* Ag2Te3 (Immm, #71): r²SCAN lattice constant a 3.265 Å, lattice constant b 8.787 Å, lattice constant c 10.05 Å, density 6.894 g/cm³, mean distance to the nearest neighbour 2.799 Å